Ni4RhGaAl4 (R3m), (11-20) surface / r²SCAN / adsorption energy of intact H2 (r²SCAN) -0.11 eV
La3Co (Pnma) / r²SCAN / maximum on-site magnetic moment 0.08 Bohr magnetons / volume magnetization μ0M 0.04 T / abs(P(EF)) 25 %